Task: estimate the RPBE ΔSCF on r²SCAN+rVV10 geometries result for a C atom (bonded to 2 H, O and C) of intact adsorbed EtOH on clean Mo(110) (coverage = 0.89/nm2).
Answer: binding energy of the C 1s photoemission line (zero at the Fermi level, calibrated using one measured line) 286.65 eV

Q: What does scalar-relativistic r²SCAN give for the isolated neutral K–Nb diatomic system (most stable electronic state found)?
A: The highest occupied molecular orbital energy at a separation of 1.2 Å is -4.31 eV, the highest occupied molecular orbital energy at a separation of 1.3 Å is -4.18 eV, the highest occupied molecular orbital energy at a separation of 1.4 Å is -3.92 eV, the highest occupied molecular orbital energy at a separation of 1.5 Å is -3.62 eV, the highest occupied molecular orbital energy at a separation of 1.6 Å is -3.39 eV and the highest occupied molecular orbital energy at a separation of 1.8 Å is -3.06 eV.

Q: What does ωB97M-V//ωB97X-D3(BJ) give for the gas-phase dissociative ionization e⁻ + HfCp(OH) → Hf(OH)⁺ + Cp + 2 e⁻ (remark: not checked against measurements; spin-contaminated)?
A: The thermochemical threshold at 0 K is 10.73 eV.

Q: What does LAK give for C15 HfW2 (r²SCAN geometry)?
A: The ρλ at constant λ is 17.5 ×10⁻¹⁶ Ω m².

Q: What does DFT (r2SCAN) give for interstitial oxygen in low-density amorphous InGaZnO4 (4.75 g/cm³) (peroxo site, q = 0 geometry: d(O–Ga) = 1.89 Å, d(O–In) = 2.15 Å, d(O′–Zn) = 2.05 Å, d(O′–In) = 2.22 Å) (remark: a learned potential made the glass; not checked against measurements, and a related check on crystals missed; a single hole may be bound too weakly; one site in one model; includes a lasting rearrangement of the glass; a lower form of another sort isn't counted)?
A: The (0/−) level's depth below the conduction band minimum is 0.93 eV, the (−/2−) level's depth below the conduction band minimum is 1.39 eV, the acceptor ionization energy (0/−) is 0.57 eV and the (−/2−) level relative to the valence band maximum is 0.11 eV.

Q: What does ωB97M-V//ωB97X-D3(BJ) give for the dissociation of CClI2 into CClI and I in the gas phase (remark: not checked against measurements)?
A: The bond strength (BDE, 0 K) is 1.71 eV.

Task: estimate the PBE0-D3(BJ)//ωB97X-D3(BJ) result for the gas-phase dissociative electron attachment e⁻ + ZrF4(NMe3) → ZrF4⁻ + NMe3 (remark: not checked against measurements).
Answer: thermochemical threshold at 0 K 0.52 eV

Task: estimate the rev-vdW-DF2//r²SCAN+rVV10 result for the reaction AsH2C(CH3)3(g) → AsHC(CH3)3* + H* (dissociative adsorption; AsHC(CH3)3 goes to the Si atom and H to the Ge atom) at neighbouring atoms of two dimers in one row (bare Si and bare Ge) on bare Si(001)-2×1 surface (2.36 nm² surface cell) (remark: not checked against measurements; a state with two lone dangling bonds may have a lower, spin-polarized form).
Answer: reaction energy relative to the separated reactants -1.54 eV